Simulation summary

crystal  space group  system  theory  remark  result
Al<sub>3</sub>Ga<sub>4</sub>P<sub>3</sub>As<sub>4</sub>  #8  Hg<sub>Al</sub> center (next to 2 As and 2 P), site fraction 1/6  r²SCAN+D4  doubtful  total magnetic moment per cell 0.444 μB; maximum site-projected spin moment 0.052 μB
BiCaLi  #62  -  LDA  doubtful: it includes the strain energy of another functional's geometry  formation energy -0.90 eV/atom
SrCa2N2  P-3m1  (11-20) surface, 11.8 Å film  LDA  -  E<sub>vac</sub> − E<sub>VBM</sub> 3.09 eV
GaPdMg  #187  neutral V<sub>Pd</sub> center, simulation box of 36 atoms  optB88-vdW  -  density of states within about 0.4 eV of the Fermi energy 0.343 states/eV per atom
double perovskite RuLa<sub>2</sub>LiO<sub>6</sub>  -  neutral La<sub>Ru</sub> center, simulation box of 40 atoms  PBEsol  not the ground state  calculated highest occupied to lowest unoccupied eigenvalue gap 0.000 eV
Sc2C3N6  C2/m  neutral Sc vacancy, 33-atom cell, from the pure elements  PBEsol  -  energy of formation 10.11 eV
ZnAgAsO<sub>4</sub>  #82  -  r²SCAN+rVV10  -  effective mass of electrons 0.35 m₀
LaPbSbO6  P312  (11-20) surface, 8.2 Å film  HSE06  -  calculated lowest direct bandgap 3.119 eV
NiC<sub>2</sub>N<sub>2</sub>Se<sub>2</sub>  #12  -  rev-vdW-DF2  -  magnetic moment per atom 0.29 μ_B/atom
Zn<sub>4</sub>MgSe<sub>5</sub>(100) surface  #82  t<sub>film</sub> = 18.0 Å  r²SCAN  -  E<sub>vac</sub> − E<sub>CBM</sub> 4.40 eV
alpha-Cr  -  neutral Cr<sub>i</sub> center, simulation box of 32 atoms  HSEsol  -  density of states within about 0.4 eV of the Fermi energy 0.484 states/eV per atom
Ta2WN3  P-6m2  neutral W vacancy, 24-atom cell  r²SCAN  -  average outward breathing displacement of the defect's nearest neighbours 0.052 angstrom; maximum host-atom displacement 0.102 angstrom
V<sub>3</sub>NbTa<sub>4</sub>C<sub>8</sub>  #25  neutral v<sub>Ta</sub> center (site 1 of 3), simulation box of 32 atoms  r²SCAN  -  density of states within about 0.4 eV of the Fermi energy 0.352 states/eV per atom
Ga3Al2P2Sb3  Cm  (010) surface, 8.3 Å film  r²SCAN  -  specific surface energy 0.66 J/m^2
Na3CrH6  R-3  Cd substituting for Cr, 1 in 7  optB88-vdW  doubtful: the moment doesn't fit the electron count, so bands are partly filled on this k-mesh  total magnetic moment per cell 18.1 μB; maximum site-projected spin moment 2.896 μB
InZn<sub>2</sub>Ca<sub>2</sub>  #127  neutral V<sub>Ca</sub> center, simulation box of 30 atoms  HSE06  -  density of states within about 0.4 eV of the Fermi energy 0.449 states/eV per atom